First-principles data

| Formula | Space group | System | Functional | Remark | Result |
|---|---|---|---|---|---|
| junction of two fcc Ir(111) electrodes with 6.9 Cl atoms per nm² between them | - | listed from the bottom up, close-packed rows parallel, the two leads aligned | RPBE | the same calculation in r2SCAN missed its lab check; an idealized interface | separation energy per unit area at the weakest plane 0.63 J/m^2 |
| wurtzite aluminum nitride | P6_3mc | O_N–Va_Al complex, charge 0, spin 1, about Cs symmetry, nucleus: Al with 4 N at 1.83 to 1.92 Å, 4.54 Å from the atom with the most spin | DD-PBE0 on HSE06 geometries | - | e²qQ/h of ²⁷Al -6.09 MHz; local spin population from Voronoi analysis 0.002 electrons |
| Mg/O co-doped AlN (8.33% Mg on metal sites, 8.33% O on anion sites) constrained to the flat-layered hexagonal geometry | - | stress-free, one quasi-random Al44Mg4N44O4 cell | DFT (r2SCAN) | not checked against measurements | cell length a 3.306 angstrom; c-axis length 4.157 angstrom |
| amorphous In-Ga-Zn oxide (In:Ga:Zn = 4:2:3) | - | In atom (neighbours O at 2.12, 2.12, 2.15, 2.17 and 2.24 Å; nearest metal In at 2.98 Å; 2.57 Å from the defect) at an O vacancy (charge +1; the missing O was bonded to 3 In and 1 Zn; nearest metals Zn at 2.0 Å, In at 2.1 Å, In at 2.6 Å, In at 3.1 Å and Zn at 3.6 Å) | LAK on r2SCAN geometries | not checked against measurements; a learned potential made the glass; it may ionize in a larger cell; the isotropic part lacks core polarization; this form is never the stable one in HSE06 | isotropic ¹¹⁵In HFCC 211 MHz; smallest-magnitude principal value of the ¹¹⁵In hyperfine tensor 205 MHz; ¹¹⁵In hyperfine coupling tensor principal component (intermediate in magnitude) 205 MHz; largest-magnitude principal value of the ¹¹⁵In hyperfine tensor 224 MHz |